Computed values

## shandite-type Rh$_3$Tl$_2$S$_2$, geometry optimized at the r²SCAN level
r²SCAN results
ballistic conductance per area (across the (0001) plane): 0.397 ×10¹⁵ S/m²
ballistic conductance per area (across the (10-10) plane): 0.373 ×10¹⁵ S/m²
ballistic conductance per area (across the (11-20) plane): 0.370 ×10¹⁵ S/m²
ballistic conductance per area (across the (10-11) plane): 0.385 ×10¹⁵ S/m²

## HfWSi in Pnma, orthorhombic, structure optimized with r2SCAN, axes chosen so that c > a > b
HSE results
ballistic conductance per area (across the (001) plane): 0.344 ×10¹⁵ S/m²
ballistic conductance per area (across the (100) plane): 0.392 ×10¹⁵ S/m²
ballistic conductance per area (across the (010) plane): 0.283 ×10¹⁵ S/m²
ballistic conductance per area (across the (110) plane): 0.302 ×10¹⁵ S/m²
ballistic conductance per area (across the (101) plane): 0.368 ×10¹⁵ S/m²
ballistic conductance per area (across the (011) plane): 0.285 ×10¹⁵ S/m²

## Mo$_3$NiB$_3$ in Cmcm, orthorhombic, r2SCAN-optimized geometry with lattice parameters a < b < c
GGA-PBEsol results
ballistic conductance per area (across the (001) plane): 0.494 ×10¹⁵ S/m²
ballistic conductance per area (across the (100) plane): 0.489 ×10¹⁵ S/m²
ballistic conductance per area (across the (010) plane): 0.530 ×10¹⁵ S/m²
ballistic conductance per area (across the (110) plane): 0.503 ×10¹⁵ S/m²
ballistic conductance per area (across the (101) plane): 0.490 ×10¹⁵ S/m²
ballistic conductance per area (across the (011) plane): 0.539 ×10¹⁵ S/m²

## Hf$_2$Ni$_2$Sn in P4$_2$/mnm, tetragonal, geometry optimized at the r²SCAN level
r²SCAN results
ballistic conductance per area (across the (001) plane): 0.331 ×10¹⁵ S/m²
ballistic conductance per area (across the (100) plane): 0.233 ×10¹⁵ S/m²
ballistic conductance per area (across the (110) plane): 0.224 ×10¹⁵ S/m²
ballistic conductance per area (across the (101) plane): 0.298 ×10¹⁵ S/m²
ballistic conductance per area (across the (111) plane): 0.282 ×10¹⁵ S/m²

## ZrPtSi in Pnma, orthorhombic, structure optimized with r2SCAN, axes chosen so that c > a > b
LAK results
ballistic conductance per area (across the (111) plane): 0.0598 ×10¹⁵ S/m²

## Lu3Pd4 in R-3, r2SCAN structure
GGA-PBEsol results
ballistic conductance per area (across the (0001) plane): 0.337 ×10¹⁵ S/m²
ballistic conductance per area (across the (10-10) plane): 0.334 ×10¹⁵ S/m²
ballistic conductance per area (across the (11-20) plane): 0.338 ×10¹⁵ S/m²
ballistic conductance per area (across the (10-11) plane): 0.339 ×10¹⁵ S/m²

## La3Ru8B6 in Fmmm, r2SCAN structure, axes a < b < c
LAK results
ballistic conductance per area (across the (111) plane): 0.533 ×10¹⁵ S/m²

## orthorhombic MoGe$_2$, structure optimized with r2SCAN, axes chosen so that c > a > b
HSE results
remark: its Fermi surface is small, so slight doping could change this greatly
ballistic conductance per area (across the (001) plane): 0.0399 ×10¹⁵ S/m²
ballistic conductance per area (across the (100) plane): 0.0447 ×10¹⁵ S/m²
ballistic conductance per area (across the (010) plane): 0.0403 ×10¹⁵ S/m²
ballistic conductance per area (across the (110) plane): 0.0414 ×10¹⁵ S/m²
ballistic conductance per area (across the (101) plane): 0.0443 ×10¹⁵ S/m²
ballistic conductance per area (across the (011) plane): 0.0409 ×10¹⁵ S/m²

## YReB4 in Pbam, r2SCAN structure, axes c < a < b
GGA-PBEsol results
ballistic conductance per area (across the (001) plane): 0.308 ×10¹⁵ S/m²
ballistic conductance per area (across the (100) plane): 0.341 ×10¹⁵ S/m²
ballistic conductance per area (across the (010) plane): 0.235 ×10¹⁵ S/m²
ballistic conductance per area (across the (110) plane): 0.327 ×10¹⁵ S/m²
ballistic conductance per area (across the (101) plane): 0.334 ×10¹⁵ S/m²
ballistic conductance per area (across the (011) plane): 0.302 ×10¹⁵ S/m²

## MoNiP$_8$ in P$\bar{3}$1c, trigonal, geometry optimized at the r²SCAN level
GGA-PBEsol results
ballistic conductance per area (across the (0001) plane): 0.127 ×10¹⁵ S/m²
ballistic conductance per area (across the (10-10) plane): 0.113 ×10¹⁵ S/m²
ballistic conductance per area (across the (11-20) plane): 0.115 ×10¹⁵ S/m²
ballistic conductance per area (across the (10-11) plane): 0.120 ×10¹⁵ S/m²

## L12 ScGa$_3$ in Pm$\bar{3}$m, cubic
r²SCAN results
remark: not checked against measurements
ballistic conductance per area (across the (001) plane): 0.818 ×10¹⁵ S/m²
ballistic conductance per area (across the (110) plane): 0.815 ×10¹⁵ S/m²
ballistic conductance per area (across the (111) plane): 0.796 ×10¹⁵ S/m²
ballistic conductance per area (mean over all planes): 0.814 ×10¹⁵ S/m²

## YNiGe3 in Cmmm, r2SCAN structure, axes a < c < b
LAK results
ballistic conductance per area (across the (111) plane): 0.392 ×10¹⁵ S/m²

## Lu$_2$Ni$_3$Si$_5$ in Ibam, orthorhombic, r2SCAN-optimized geometry with lattice parameters c < a < b
GGA-PBEsol results
ballistic conductance per area (across the (001) plane): 0.351 ×10¹⁵ S/m²
ballistic conductance per area (across the (100) plane): 0.255 ×10¹⁵ S/m²
ballistic conductance per area (across the (010) plane): 0.327 ×10¹⁵ S/m²
ballistic conductance per area (across the (110) plane): 0.292 ×10¹⁵ S/m²
ballistic conductance per area (across the (101) plane): 0.328 ×10¹⁵ S/m²
ballistic conductance per area (across the (011) plane): 0.350 ×10¹⁵ S/m²

## HfRuSi in P-62m, r2SCAN structure
GGA-PBEsol results
ballistic conductance per area (across the (0001) plane): 0.801 ×10¹⁵ S/m²
ballistic conductance per area (across the (10-10) plane): 0.227 ×10¹⁵ S/m²
ballistic conductance per area (across the (11-20) plane): 0.224 ×10¹⁵ S/m²
ballistic conductance per area (across the (10-11) plane): 0.704 ×10¹⁵ S/m²

## Be$_4$B in P4/nmm, tetragonal, geometry optimized at the r²SCAN level
LAK results
ballistic conductance per area (across the (001) plane): 0.295 ×10¹⁵ S/m²
ballistic conductance per area (across the (100) plane): 0.596 ×10¹⁵ S/m²
ballistic conductance per area (across the (110) plane): 0.598 ×10¹⁵ S/m²
ballistic conductance per area (across the (101) plane): 0.572 ×10¹⁵ S/m²
ballistic conductance per area (across the (111) plane): 0.576 ×10¹⁵ S/m²

## Na$_2$PdH$_2$ in I4/mmm, tetragonal, geometry optimized at the r²SCAN level
LAK results
ballistic conductance per area (across the (001) plane): 0.0177 ×10¹⁵ S/m²
ballistic conductance per area (across the (100) plane): 0.0734 ×10¹⁵ S/m²
ballistic conductance per area (across the (110) plane): 0.0766 ×10¹⁵ S/m²
ballistic conductance per area (across the (101) plane): 0.0703 ×10¹⁵ S/m²
ballistic conductance per area (across the (111) plane): 0.0749 ×10¹⁵ S/m²

## Sr2GeN2 in Cmce, r2SCAN structure, axes a < b < c
r2SCAN with spin–orbit coupling results
remark: its Fermi surface is small, so slight doping could change this greatly
ballistic conductance per area (across the (001) plane): 0.0192 ×10¹⁵ S/m²
ballistic conductance per area (across the (100) plane): 0.0348 ×10¹⁵ S/m²
ballistic conductance per area (across the (010) plane): 0.00869 ×10¹⁵ S/m²
ballistic conductance per area (across the (110) plane): 0.0317 ×10¹⁵ S/m²
ballistic conductance per area (across the (101) plane): 0.0329 ×10¹⁵ S/m²
ballistic conductance per area (across the (011) plane): 0.0152 ×10¹⁵ S/m²

## Mo$_3$S$_3$Br in R$\bar{3}$, rhombohedral, geometry optimized at the r²SCAN level
GGA-PBEsol results
ballistic conductance per area (across the (0001) plane): 0.195 ×10¹⁵ S/m²
ballistic conductance per area (across the (10-10) plane): 0.205 ×10¹⁵ S/m²
ballistic conductance per area (across the (11-20) plane): 0.208 ×10¹⁵ S/m²
ballistic conductance per area (across the (10-11) plane): 0.202 ×10¹⁵ S/m²

## Rh$_3$Te$_8$ in R$\bar{3}$, rhombohedral, geometry optimized at the r²SCAN level
GGA-PBEsol results
remark: without dispersion, so weakly bound layers or chains may lie too far apart
ballistic conductance per area (across the (0001) plane): 0.106 ×10¹⁵ S/m²
ballistic conductance per area (across the (10-10) plane): 0.232 ×10¹⁵ S/m²
ballistic conductance per area (across the (11-20) plane): 0.231 ×10¹⁵ S/m²
ballistic conductance per area (across the (10-11) plane): 0.201 ×10¹⁵ S/m²

## Zr$_2$Ir in I4/mcm, tetragonal, geometry optimized at the r²SCAN level
GGA-PBEsol results
remark: the lattice has imaginary phonons at 295 K in one or more functionals
ballistic conductance per area (across the (001) plane): 0.535 ×10¹⁵ S/m²
ballistic conductance per area (across the (100) plane): 0.513 ×10¹⁵ S/m²
ballistic conductance per area (across the (110) plane): 0.512 ×10¹⁵ S/m²
ballistic conductance per area (across the (101) plane): 0.560 ×10¹⁵ S/m²
ballistic conductance per area (across the (111) plane): 0.552 ×10¹⁵ S/m²

## B2 ScAg in Pm$\bar{3}$m, cubic
HSE results
remark: not checked against measurements
ballistic conductance per area (across the (001) plane): 0.704 ×10¹⁵ S/m²
ballistic conductance per area (across the (110) plane): 0.808 ×10¹⁵ S/m²
ballistic conductance per area (across the (111) plane): 0.862 ×10¹⁵ S/m²
ballistic conductance per area (mean over all planes): 0.798 ×10¹⁵ S/m²

## Zr4NiP in P4/mcc, r2SCAN structure
r²SCAN results
ballistic conductance per area (across the (001) plane): 0.441 ×10¹⁵ S/m²
ballistic conductance per area (across the (100) plane): 0.372 ×10¹⁵ S/m²
ballistic conductance per area (across the (110) plane): 0.377 ×10¹⁵ S/m²
ballistic conductance per area (across the (101) plane): 0.437 ×10¹⁵ S/m²
ballistic conductance per area (across the (111) plane): 0.427 ×10¹⁵ S/m²

## L12 ScIr$_3$ in Pm$\bar{3}$m, cubic
r2SCAN with spin–orbit coupling results
remark: not checked against measurements
ballistic conductance per area (across the (001) plane): 1.06 ×10¹⁵ S/m²
ballistic conductance per area (across the (110) plane): 1.07 ×10¹⁵ S/m²
ballistic conductance per area (across the (111) plane): 1.07 ×10¹⁵ S/m²
ballistic conductance per area (mean over all planes): 1.07 ×10¹⁵ S/m²

## Mg2Au in Pnma, r2SCAN structure, axes b < a < c
r²SCAN results
ballistic conductance per area (across the (111) plane): 0.711 ×10¹⁵ S/m²